{"compound": "hexagonal CsHgSb", "space_group": "P-6m2, hexagonal", "method": "HSE06 with spin-orbit coupling", "HSE06 band gap including spin–orbit coupling [eV]": 0.34}